Computed values

* H-covered Ge(111), reaction Ge2H6(g) + H* → GeH3* + GeH4(g) (exchange with a surface group; the molecule's Ge atom gives one of its own H atoms to the leaving group, and takes the surface's) at a surface Ge atom, 1.25 nm² slab cell: transition-state theory on HSE06-D3(BJ)//r2SCAN+rVV10 (remark: not checked against measurements) log10 of the rate in s⁻¹ per unoccupied site for gas-phase reactant at 1 Torr crossing the barrier at 300 °C -7.5, log10 of the rate in s⁻¹ per unoccupied site for gas-phase reactant at 1 Torr crossing the barrier at 400 °C -5.9, log10 of the rate in s⁻¹ per unoccupied site for gas-phase reactant at 1 Torr crossing the barrier at 500 °C -4.7, lg(k/s⁻¹), adsorbed state → TS, at 300 °C 0.1, lg(k/s⁻¹), adsorbed state → TS, at 400 °C 2.0, lg(k/s⁻¹), adsorbed state → TS, at 500 °C 3.5
* chlorine-terminated Ge(001)-2×1 surface, reaction GeH4(g) + Cl* → GeH3* + HCl(g) (exchange with a surface group; the two bonds swap partners) at a surface Sn atom next to Ge, 2.56 nm² slab cell: transition-state theory on ωB97M-V//r2SCAN+rVV10 (remark: not checked against measurements) log10 of the rate in s⁻¹ per unoccupied site for gas-phase reactant at 1 Torr crossing the barrier at 300 °C -9.8, log10 of the rate in s⁻¹ per unoccupied site for gas-phase reactant at 1 Torr crossing the barrier at 400 °C -7.9, log10 of the rate in s⁻¹ per unoccupied site for gas-phase reactant at 1 Torr crossing the barrier at 500 °C -6.4, lg(k/s⁻¹), adsorbed state → TS, at 300 °C -1.8, lg(k/s⁻¹), adsorbed state → TS, at 400 °C 0.3
* α-cristobalite SiO₂(101) with 4.9 NH₂ per nm², etch step (*O)2SiF2 + HF(g) → (*O)SiF3 + *OH (HF breaking the Si-O back bond, with a neighbouring group of the surface as the proton's relay; once the site has reacted with 1 HF), periodic slab with a lateral area of 1.63 nm²: transition-state theory on HSE06-D3(BJ)//r2SCAN+rVV10 with a ωB97M-V cluster correction (remark: r2SCAN+rVV10 missed its lab check on barriers; the surface is metastable, as it has a lower form) log10 of the forward rate per vacant site (s⁻¹) from the gas at a reactant partial pressure of 1 Torr and 25 °C -1.8, log10 of the forward rate per vacant site (s⁻¹) from the gas at a reactant partial pressure of 1 Torr and 250 °C -0.3, log10 of the forward rate per vacant site (s⁻¹) from the gas at a reactant partial pressure of 1 Torr and 600 °C 0.5, log₁₀[k(25 °C)/s⁻¹] for reaction from the adsorbed complex -0.5, log₁₀[k(250 °C)/s⁻¹] for reaction from the adsorbed complex 4.7, log₁₀[k(600 °C)/s⁻¹] for reaction from the adsorbed complex 7.4
* (100) HfF₄, ligand transfer F* + Ga(CH3)3 → CH3* + GaF(CH3)2, which hands CH3 to a top Hf atom (originally bonded to 6 F), lateral cell area of 1.52 nm²: transition-state theory on rev-vdW-DF2//r2SCAN+rVV10 (remark: r2SCAN+rVV10 missed its lab check on barriers; a lower path may exist; the products lie above the transition state) base-10 logarithm of the forward rate per unoccupied site in s⁻¹, from the gas at 1 Torr, 250 °C 4.0, base-10 logarithm of the forward rate per unoccupied site in s⁻¹, from the gas at 1 Torr, 350 °C 3.2, log10 of the rate coefficient in s⁻¹ for crossing the activation barrier from the adsorbed state, 150 °C 10.6, log10 of the rate coefficient in s⁻¹ for crossing the activation barrier from the adsorbed state, 250 °C 10.9, log10 of the rate coefficient in s⁻¹ for crossing the activation barrier from the adsorbed state, 350 °C 11.1
* Si₃N₄ (amorphous, surface F: 4.3 nm⁻², surface NH: 4.3 nm⁻²), etch step H(g) → H (on the site's neighbour N), with none of the surface's bonds parted (the first reaction of H• near the Si-N back bond (to *NH) of (*N)2(*NH)SiF), near the site: one N that starts bonded to H at 1.01, Si at 1.69 and Si at 1.71 Å, 1.16 nm² cell: transition-state theory on HSE06-D3(BJ)//r2SCAN+rVV10 with a CCSD(T) cluster correction (remark: this method missed its lab check on barriers; another bond may react more easily; its edge-sharing tetrahedra may be unusually reactive; one patch of a glass that a learned potential made; one site of one small amorphous model; semilocal DFT tends to lower or remove radicals' barriers; the surface is metastable, as it has a lower form) log10 of the forward rate per vacant site (s⁻¹) from the gas at a reactant partial pressure of 1 Torr and 25 °C -12.8, log10 of the forward rate per vacant site (s⁻¹) from the gas at a reactant partial pressure of 1 Torr and 250 °C -5.2, log10 of the forward rate per vacant site (s⁻¹) from the gas at a reactant partial pressure of 1 Torr and 600 °C -1.2
* TiN(111) capped by a complete NH layer occupying the next N layer's sites, reaction N-Ti(NEtMe)3* + NH3 → N-Ti(NH2)(NEtMe)2* + HNEtMe (co-reactant's ligand exchange; following N-H* + Ti(NEtMe)4 → N-Ti(NEtMe)3* + HNEtMe; the grafted Ti is bonded to one N of the surface), 0.93 nm² slab cell: transition-state theory on rev-vdW-DF2//r2SCAN+rVV10 (remark: r2SCAN+rVV10 missed its lab check on barriers; a lower path may exist) log10 of the rate in s⁻¹ per unoccupied site for gas-phase reactant at 1 Torr crossing the barrier at 100 °C -18.1, log10 of the rate in s⁻¹ per unoccupied site for gas-phase reactant at 1 Torr crossing the barrier at 200 °C -13.8, log10 of the rate in s⁻¹ per unoccupied site for gas-phase reactant at 1 Torr crossing the barrier at 300 °C -11.1, log10 of the rate in s⁻¹ per unoccupied site for gas-phase reactant at 1 Torr crossing the barrier at 400 °C -9.1, lg(k/s⁻¹), adsorbed state → TS, at 100 °C -12.5, lg(k/s⁻¹), adsorbed state → TS, at 200 °C -7.5
* AlAs(110) (clean surface), reaction Si2H6(g) → SiH3* + SiH3* (dissociative adsorption; SiH3 goes to the Al atom and SiH3 to the As atom) at two bonded surface atoms (bare Al and bare As), periodic cell with a 1.36 nm² cross section: transition-state theory on r2SCAN+rVV10 (remark: this method missed its lab check on barriers) log10 of the gas-surface reaction rate per available site (s⁻¹) at a reactant partial pressure of 1 Torr and 400 °C -3.0, log10 of the gas-surface reaction rate per available site (s⁻¹) at a reactant partial pressure of 1 Torr and 550 °C -2.1, log10 of the gas-surface reaction rate per available site (s⁻¹) at a reactant partial pressure of 1 Torr and 700 °C -1.5, log10(kf/s⁻¹) at 400 °C starting from the adsorbed pre-reaction complex 2.6, log10(kf/s⁻¹) at 550 °C starting from the adsorbed pre-reaction complex 4.5, log10(kf/s⁻¹) at 700 °C starting from the adsorbed pre-reaction complex 5.7
* (011̄2) face of α-AlF₃ after addition of one AlF₃ formula unit, ligand transfer F* + HI → I* + HF, which hands I to the added Al atom (originally bonded to 5 F), lateral cell area of 1.92 nm²: transition-state theory on RPBE//r2SCAN+rVV10 (remark: r2SCAN+rVV10 missed its lab check on barriers; the barrier may be largely the molecule's release from another site) base-10 logarithm of the forward rate per unoccupied site in s⁻¹, from the gas at 1 Torr, 150 °C -9.9, base-10 logarithm of the forward rate per unoccupied site in s⁻¹, from the gas at 1 Torr, 250 °C -7.6, base-10 logarithm of the forward rate per unoccupied site in s⁻¹, from the gas at 1 Torr, 350 °C -6.0
* clean MgO(100) surface, ligand transfer O* + CF4 → O-CF3* + F*, which hands F to a top Mg atom (originally bonded to 5 O), lateral cell area of 1.41 nm²: transition-state theory on ωB97M-V//r2SCAN+rVV10 (remark: not checked against measurements) base-10 logarithm of the forward rate per unoccupied site in s⁻¹, from the gas at 1 Torr, 150 °C -25.8, base-10 logarithm of the forward rate per unoccupied site in s⁻¹, from the gas at 1 Torr, 250 °C -20.5, base-10 logarithm of the forward rate per unoccupied site in s⁻¹, from the gas at 1 Torr, 350 °C -16.9, log10 of the rate coefficient in s⁻¹ for crossing the activation barrier from the adsorbed state, 150 °C -18.3, log10 of the rate coefficient in s⁻¹ for crossing the activation barrier from the adsorbed state, 250 °C -12.6, log10 of the rate coefficient in s⁻¹ for crossing the activation barrier from the adsorbed state, 350 °C -8.7
* bare amorphous Al2O3, etch step CH3Cl(g) → CH3 (on 1 O) + Cl (on 1 Al), with the surface's O-Al and O-Al formed, and O-Al parted (CH3Cl breaking its C-Cl bond), 1.11 nm² cell: transition-state theory on rev-vdW-DF2//r2SCAN+rVV10 (remark: not checked against measurements; one patch of a glass that a learned potential made) log10 of the forward rate per vacant site (s⁻¹) from the gas at a reactant partial pressure of 1 Torr and 250 °C 1.6, log10 of the forward rate per vacant site (s⁻¹) from the gas at a reactant partial pressure of 1 Torr and 600 °C 1.9, log₁₀[k(25 °C)/s⁻¹] for reaction from the adsorbed complex 0.0, log₁₀[k(250 °C)/s⁻¹] for reaction from the adsorbed complex 5.3, log₁₀[k(600 °C)/s⁻¹] for reaction from the adsorbed complex 8.3
* Si₀.₅Ge₀.₅(100)-(2×1) with its dimer atoms each bearing one Cl, etch step (*Ge)(*Si)(*SiCl)GeCl + Cl(g) → (*Ge)(*SiCl)GeCl2 + *Si• (Cl• breaking the Ge-Si back bond, from the Ge side), at a site where one Ge atom starts bonded to Cl at 2.16, Si at 2.41, Si at 2.47, Ge at 2.44 Å, 1.22 nm² cell: transition-state theory on RPBE//r2SCAN+rVV10 (remark: r2SCAN+rVV10 missed its lab check on barriers; its electronic state is in doubt; one random arrangement of the alloy; other bonds change too; semilocal DFT tends to lower or remove radicals' barriers; the saddle may be that of another motion; without the halogen atom's spin-orbit coupling) base-10 logarithm of the forward rate per unoccupied site in s⁻¹, from the gas at 1 Torr, 25 °C 0.3, base-10 logarithm of the forward rate per unoccupied site in s⁻¹, from the gas at 1 Torr, 250 °C 1.8, base-10 logarithm of the forward rate per unoccupied site in s⁻¹, from the gas at 1 Torr, 600 °C 2.6
* otherwise clean GaP(110), reaction PH3(g) + CH3* → PH2* + CH4(g) (exchange with a surface group; the molecule's H atom bonds to the surface group's C atom, and the rest of the molecule stays on the surface) at a surface Ga atom, a neighbouring P bears H, 1.25 nm² cell: transition-state theory on r2SCAN+rVV10 (remark: not checked against measurements) log10 of the gas-surface reaction rate per available site (s⁻¹) at a reactant partial pressure of 1 Torr and 400 °C -0.1, log10 of the gas-surface reaction rate per available site (s⁻¹) at a reactant partial pressure of 1 Torr and 550 °C 0.2, log10 of the gas-surface reaction rate per available site (s⁻¹) at a reactant partial pressure of 1 Torr and 700 °C 0.5, log10(kf/s⁻¹) at 400 °C starting from the adsorbed pre-reaction complex 3.9, log10(kf/s⁻¹) at 550 °C starting from the adsorbed pre-reaction complex 5.3, log10(kf/s⁻¹) at 700 °C starting from the adsorbed pre-reaction complex 6.3
* bare zinc-blende ZnS(110), etch step *Zn + *SH + HCl(g) → *Zn-Cl + H2S(g) (HCl turning SH into H2S; once the site has reacted with 1 HCl), 1.22 nm² cell: transition-state theory on r2SCAN+rVV10 (remark: not checked against measurements; a barrierless path may exist; the products lie above the transition state) base-10 logarithm of the forward rate per unoccupied site in s⁻¹, from the gas at 1 Torr, 250 °C 0.4, base-10 logarithm of the forward rate per unoccupied site in s⁻¹, from the gas at 1 Torr, 600 °C 1.1, log10 of the rate coefficient in s⁻¹ for crossing the activation barrier from the adsorbed state, 25 °C -1.8, log10 of the rate coefficient in s⁻¹ for crossing the activation barrier from the adsorbed state, 250 °C 4.1, log10 of the rate coefficient in s⁻¹ for crossing the activation barrier from the adsorbed state, 600 °C 7.3
* otherwise adsorbate-free InN(112̄0) surface, reaction H2(g) + CH3* → H* + CH4(g) (exchange with a surface group; the molecule's H atom bonds to the surface group's C atom, and the rest of the molecule stays on the surface) at a surface In atom, H adsorbed on a neighbouring N atom, 1.40 nm² slab cell: transition-state theory on r2SCAN+rVV10 (remark: not checked against measurements) log10 of the rate in s⁻¹ per unoccupied site for gas-phase reactant at 1 Torr crossing the barrier at 400 °C -4.5, log10 of the rate in s⁻¹ per unoccupied site for gas-phase reactant at 1 Torr crossing the barrier at 550 °C -3.1, log10 of the rate in s⁻¹ per unoccupied site for gas-phase reactant at 1 Torr crossing the barrier at 700 °C -2.1
* otherwise clean c(4×4)α-reconstructed GaAs(001), reaction AsH3(g) + Cl* → AsH2* + HCl(g) (exchange with a surface group; the molecule's H atom bonds to the surface group's Cl atom, and the rest of the molecule stays on the surface) at a surface Ga atom, with H on a neighbouring As, dimer in the middle of its block, 1.28 nm² surface cell: transition-state theory on HSE06-D3(BJ)//r2SCAN+rVV10 (remark: not checked against measurements; a lower path may exist; the barrier may be largely the molecule's release from another site) log10 of the rate in s⁻¹ per unoccupied site for gas-phase reactant at 1 Torr crossing the barrier at 400 °C -2.6, log10 of the rate in s⁻¹ per unoccupied site for gas-phase reactant at 1 Torr crossing the barrier at 550 °C -1.5, log10 of the rate in s⁻¹ per unoccupied site for gas-phase reactant at 1 Torr crossing the barrier at 700 °C -0.7, lg(k/s⁻¹), adsorbed state → TS, at 400 °C 1.9, lg(k/s⁻¹), adsorbed state → TS, at 550 °C 3.9, lg(k/s⁻¹), adsorbed state → TS, at 700 °C 5.4
* β-ZrF₄ (100) surface, ligand transfer F* + SiFCl3 → Cl* + SiF2Cl2, which hands Cl to a top Zr atom (originally bonded to 6 F), lateral cell area of 1.54 nm²: transition-state theory on r2SCAN+rVV10 (remark: this method missed its lab check on barriers) base-10 logarithm of the forward rate per unoccupied site in s⁻¹, from the gas at 1 Torr, 150 °C -3.2, base-10 logarithm of the forward rate per unoccupied site in s⁻¹, from the gas at 1 Torr, 250 °C -2.7, base-10 logarithm of the forward rate per unoccupied site in s⁻¹, from the gas at 1 Torr, 350 °C -2.3, log10 of the rate coefficient in s⁻¹ for crossing the activation barrier from the adsorbed state, 150 °C 0.8, log10 of the rate coefficient in s⁻¹ for crossing the activation barrier from the adsorbed state, 250 °C 2.9, log10 of the rate coefficient in s⁻¹ for crossing the activation barrier from the adsorbed state, 350 °C 4.3
* chlorine-passivated Si(100)-2×1 surface with one chlorine atom on each dimer atom, etch step (*Si)2(*SiCl)SiCl + ClF(g) → (*Si)2SiClF + *SiCl2 (ClF breaking the Si-Si dimer bond), periodic slab with a lateral area of 1.18 nm²: transition-state theory on r2SCAN+rVV10 (remark: this method missed its lab check on barriers; a lower path may exist; for an etchant aimed at that atom, though a free one may go elsewhere) log10 of the forward rate per vacant site (s⁻¹) from the gas at a reactant partial pressure of 1 Torr and 25 °C -4.1, log10 of the forward rate per vacant site (s⁻¹) from the gas at a reactant partial pressure of 1 Torr and 250 °C -1.3, log10 of the forward rate per vacant site (s⁻¹) from the gas at a reactant partial pressure of 1 Torr and 600 °C 0.3, log₁₀[k(25 °C)/s⁻¹] for reaction from the adsorbed complex 2.9, log₁₀[k(250 °C)/s⁻¹] for reaction from the adsorbed complex 6.8
* clean Al(111), reaction SiH2Cl2 → SiH2Cl* + Cl* (dissociative adsorption), 1.10 nm² slab cell: transition-state theory on RPBE//r2SCAN+rVV10 (remark: r2SCAN+rVV10 missed its lab check on barriers; a higher saddle may lie on the way; a lower path may exist) log10 of the rate in s⁻¹ per unoccupied site for gas-phase reactant at 1 Torr crossing the barrier at 100 °C -11.5, log10 of the rate in s⁻¹ per unoccupied site for gas-phase reactant at 1 Torr crossing the barrier at 200 °C -8.7, log10 of the rate in s⁻¹ per unoccupied site for gas-phase reactant at 1 Torr crossing the barrier at 300 °C -6.8, log10 of the rate in s⁻¹ per unoccupied site for gas-phase reactant at 1 Torr crossing the barrier at 400 °C -5.5
* hydroxylated wurtzite ZnO(0001) with 5.6×10¹⁴ cm⁻² bridging OH groups, reaction O-Ga(NMe2)2* + H2O → O-Ga(NMe2)(OH)* + HNMe2 (co-reactant's ligand exchange; following O-H* + Ga(NMe2)3 → O-Ga(NMe2)2* + HNMe2; the grafted Ga is bonded to one O and one OH of the surface), 1.08 nm² slab cell: transition-state theory on rev-vdW-DF2//r2SCAN+rVV10 (remark: r2SCAN+rVV10 missed its lab check on barriers; a higher saddle may lie on the way; a lower path may exist; the barrier may be largely the molecule's release from another site; the polar slab has an unscreened field) log10 of the rate in s⁻¹ per unoccupied site for gas-phase reactant at 1 Torr crossing the barrier at 300 °C 2.4, log10 of the rate in s⁻¹ per unoccupied site for gas-phase reactant at 1 Torr crossing the barrier at 400 °C 2.4, lg(k/s⁻¹), adsorbed state → TS, at 100 °C -1.1, lg(k/s⁻¹), adsorbed state → TS, at 200 °C 2.0, lg(k/s⁻¹), adsorbed state → TS, at 300 °C 4.0, lg(k/s⁻¹), adsorbed state → TS, at 400 °C 5.4
* clean Ni(111), etch step HF(g) → F (on 3 Ni) + H (on 3 Ni) (HF breaking its H-F bond), lateral cell area of 0.83 nm²: transition-state theory on RPBE//r2SCAN+rVV10 (remark: not checked against measurements) base-10 logarithm of the forward rate per unoccupied site in s⁻¹, from the gas at 1 Torr, 25 °C -7.4, base-10 logarithm of the forward rate per unoccupied site in s⁻¹, from the gas at 1 Torr, 250 °C -2.8, base-10 logarithm of the forward rate per unoccupied site in s⁻¹, from the gas at 1 Torr, 600 °C -0.2
* (110) CuCl, ligand transfer Cl* + SiI(CH3)3 → I* + SiCl(CH3)3, which hands I to a top Cu atom (originally bonded to 3 Cl), lateral cell area of 1.60 nm²: transition-state theory on r2SCAN+rVV10 (remark: this method missed its lab check on barriers; the whole slab distorted, so it may not be the real surface) base-10 logarithm of the forward rate per unoccupied site in s⁻¹, from the gas at 1 Torr, 150 °C -4.5, base-10 logarithm of the forward rate per unoccupied site in s⁻¹, from the gas at 1 Torr, 250 °C -3.6, base-10 logarithm of the forward rate per unoccupied site in s⁻¹, from the gas at 1 Torr, 350 °C -3.0, log10 of the rate coefficient in s⁻¹ for crossing the activation barrier from the adsorbed state, 150 °C -0.8, log10 of the rate coefficient in s⁻¹ for crossing the activation barrier from the adsorbed state, 250 °C 1.6, log10 of the rate coefficient in s⁻¹ for crossing the activation barrier from the adsorbed state, 350 °C 3.3
* non-crystalline AlOF, ligand transfer F* + SiBr4 → Br* + SiFBr3, which hands Br to a top Al atom (originally bonded to 4 F and 2 O), lateral cell area of 1.39 nm²: transition-state theory on HSE06-D3(BJ)//r2SCAN+rVV10 (remark: r2SCAN+rVV10 missed its lab check on barriers; a lower path may exist; one site of one small amorphous model; the barrier may be largely the molecule's release from another site; the starting site has a lower form) base-10 logarithm of the forward rate per unoccupied site in s⁻¹, from the gas at 1 Torr, 150 °C -8.5, base-10 logarithm of the forward rate per unoccupied site in s⁻¹, from the gas at 1 Torr, 250 °C -6.9, base-10 logarithm of the forward rate per unoccupied site in s⁻¹, from the gas at 1 Torr, 350 °C -5.8, log10 of the rate coefficient in s⁻¹ for crossing the activation barrier from the adsorbed state, 150 °C -4.9, log10 of the rate coefficient in s⁻¹ for crossing the activation barrier from the adsorbed state, 250 °C -1.7, log10 of the rate coefficient in s⁻¹ for crossing the activation barrier from the adsorbed state, 350 °C 0.5
* Cl-terminated m-HfO₂(1̄11) (9.2 Cl nm⁻²), ligand transfer Cl* + Htfac → tfac* + HCl (tfac = trifluoroacetylacetonate), which hands tfac to a top Hf atom (originally bonded to 4 O and 3 Cl), lateral cell area of 1.31 nm²: transition-state theory on r2SCAN+rVV10 (remark: this method missed its lab check on barriers; a higher saddle may lie on the way; a lower path may exist; includes the strain of a crowded layer) base-10 logarithm of the forward rate per unoccupied site in s⁻¹, from the gas at 1 Torr, 150 °C -10.2, base-10 logarithm of the forward rate per unoccupied site in s⁻¹, from the gas at 1 Torr, 250 °C -8.3, base-10 logarithm of the forward rate per unoccupied site in s⁻¹, from the gas at 1 Torr, 350 °C -7.0, log10 of the rate coefficient in s⁻¹ for crossing the activation barrier from the adsorbed state, 150 °C -3.6, log10 of the rate coefficient in s⁻¹ for crossing the activation barrier from the adsorbed state, 250 °C -0.6, log10 of the rate coefficient in s⁻¹ for crossing the activation barrier from the adsorbed state, 350 °C 1.4
* monoclinic ZrO₂(001) hydroxylated to 7.5 bridging OH/nm², reaction O-AlMe(OiPr)* + H2O → O-Al(OH)(OiPr)* + CH4 (co-reactant's ligand exchange; following O-H* + AlMe2(OiPr) → O-AlMe(OiPr)* + CH4; the grafted Al is bonded to two O and one OH of the surface), periodic cell with a 1.07 nm² cross section: transition-state theory on RPBE//r2SCAN+rVV10 (remark: r2SCAN+rVV10 missed its lab check on barriers) log10 of the gas-surface reaction rate per available site (s⁻¹) at a reactant partial pressure of 1 Torr and 200 °C -5.1, log10 of the gas-surface reaction rate per available site (s⁻¹) at a reactant partial pressure of 1 Torr and 300 °C -4.0, log10 of the gas-surface reaction rate per available site (s⁻¹) at a reactant partial pressure of 1 Torr and 400 °C -3.2, log10(kf/s⁻¹) at 100 °C starting from the adsorbed pre-reaction complex 1.9, log10(kf/s⁻¹) at 200 °C starting from the adsorbed pre-reaction complex 4.1